Simulation summary

HSEsol gives a (001)-oriented surface of zinc diarsenide (ZnAs₂) (#96) (9.7 Å film) (remark: doubtful: it includes the strain energy of another functional's geometry) a surface energy of 0.45 J/m².

MACE-MPA-0 (machine-learned potential) predicts that Y₂NBi(100) (#129) (9.0 Å film) has a surface energy of 0.93 J/m².

r2SCAN+rVV10 predicts that RbNbCl₆(11-20) (#166) (4.8 Å film) has a surface energy of 0.12 J/m².

r2SCAN meta-GGA predicts that the (100) surface of Rb4OBr2 (I4/mmm) (10.8 Å film) has a surface energy of 0.16 J/m².

SevenNet-l3i5 (machine-learned potential) predicts that the (110) surface of ZrAu2Al (Fm-3m) (4.6 Å film) has a surface energy of 1.07 J/m².

SevenNet-0+D3(BJ) (machine-learned potential) predicts that K₂AuCoO₄(010) (#38) (6.6 Å film) has a surface energy of 0.36 J/m².

HSE06 hybrid DFT predicts that TaMo₁₀(100) (#12) (16.8 Å film) (remark: doubtful: it includes the strain energy of another functional's geometry) has a surface energy of 3.66 J/m².

HSE06 hybrid DFT predicts that CdZn₃S₄(11-20) (#160) (9.6 Å film) has a surface energy of 0.38 J/m².